Computed values

GW (G0W0 from r2SCAN) predicts that In3Al5Sb7As (R3m) (keeping the Ga3Al5Sb7As lattice) has a calculated band gap of 0.56 eV.
r2SCAN-L predicts that VWO4 (Pmc21) has a calculated band gap of 0.00 eV.
PBEsol+DMFT gives SmCuO3 (Pm-3m) (remark: 4f levels left out) a calculated band gap of 0.00 eV.
HSE predicts that CdPt2Al (P4/mmm) has a calculated band gap of 0.00 eV.